Computed values

MACE-MPA-0 (machine-learned potential) predicts that GeN₈Si₃SnZr (space group Pm) has a bulk modulus of 110 GPa.
PBEsol predicts that Mn_Si (site 2 of 2) in ordered Ge₀.₇₅Si₀.₂₅ (space group P3m1) (1 out of 8) (remark: doubtful: the moment doesn't fit the electron count, so bands are partly filled on this k-mesh) has a net spin magnetic moment per cell of 3.42 Bohr magnetons and a largest atomic spin magnetic moment of 3.198 Bohr magnetons.
rev-vdW-DF2 predicts that V_Sn× (next to 6 Se) in SSe₂Sn₃ (space group P3̄m1) (24-atom supercell, referenced to the pure elements) (remark: doubtful: it includes the strain energy of another functional's geometry) has a formation energy E_f of 0.98 eV.
r2SCAN gives a neutral Mn-on-Rh antisite in MnRh2Ti (space group Fm-3m) (32-atom cell) a near-Fermi-level density of states (DOS, window half-width ≈ 0.4 eV) of 0.346 states/eV per atom, a spin polarization around the Fermi energy of 21.56 %, a net spin magnetic moment per cell of 38.66 Bohr magnetons and a largest atomic spin magnetic moment of 3.926 Bohr magnetons.
PET-OMat-S (machine-learned potential) predicts that the (11-20) surface of AuCrS2 (space group R-3m) (5.3 Å film) has a surface formation energy of 0.65 J/m2.
r2SCAN+D3(BJ) predicts that a 2D sheet of ordered W₀.₅Mo₀.₅SSe (space group Cm) (3 layers thick) (remark: doubtful) has an E_vac − E_VBM of 4.01 eV.
PBE0@PBE predicts that In2AlGaMg2O8 (space group Pm) has a computed bandgap of 4.42 eV.
PBE+rVV10L predicts that a (001)-oriented CHf₂N₂Zr surface (space group I4/mmm) (d_slab = 13.9 Å) has a computed bandgap of 0.00 eV.